{"formula": "gaseous TiF4(thf)", "case": "name: tetrafluoro(tetrahydrofuran)titanium", "xc": "ωB97X-D3(BJ)", "shortest Ti-F distance (center to ligand) [Å]": 1.759, "longest Ti-F distance (center to ligand) [Å]": 1.770, "Ti-O distance [Å]": 2.219, "smallest F-Ti-F angle [degrees]": 98, "largest F-Ti-F angle [degrees]": 121, "smallest F-Ti-O angle [degrees]": 81}
{"formula": "gaseous TiF4(CO)⁺", "case": "doublet, in loosely held pieces, cation of: carbonyltetrafluorotitanium", "xc": "ωB97X-D3(BJ)", "remark": "DFT may falsely share the charge between the ion's pieces", "shortest Ti-F distance [Å]": 1.703, "Ti-C distance [Å]": 3.386}
{"formula": "gaseous TiF4(NMe3)⁺", "case": "doublet, in loosely held pieces, cation of: tetrafluoro(trimethylamine)titanium", "xc": "ωB97X-D3(BJ)", "shortest Ti-F distance [Å]": 1.726, "Ti-N distance [Å]": 3.639}
{"formula": "gaseous TiF4(OH2)⁺", "case": "doublet, in loosely held pieces, cation of: aquatetrafluorotitanium", "xc": "ωB97X-D3(BJ)", "remark": "DFT may falsely share the charge between the ion's pieces", "shortest Ti-F distance [Å]": 1.712, "Ti-O distance [Å]": 4.213}
{"formula": "gaseous TiF3(NH3)", "case": "name: amminetrifluorotitanium", "xc": "ωB97X-D3(BJ)", "shortest Ti-F distance (center to ligand) [Å]": 1.808, "longest Ti-F distance (center to ligand) [Å]": 1.850, "Ti-N distance [Å]": 2.193, "smallest F-Ti-F angle [degrees]": 113, "largest F-Ti-F angle [degrees]": 130, "smallest F-Ti-N angle [degrees]": 89}
{"formula": "gaseous TiF4(OH2)", "case": "name: aquatetrafluorotitanium", "xc": "ωB97X-D3(BJ)", "shortest Ti-F distance (center to ligand) [Å]": 1.751, "longest Ti-F distance (center to ligand) [Å]": 1.771, "Ti-O distance [Å]": 2.307, "smallest F-Ti-F angle [degrees]": 99, "largest F-Ti-F angle [degrees]": 119, "smallest F-Ti-O angle [degrees]": 78}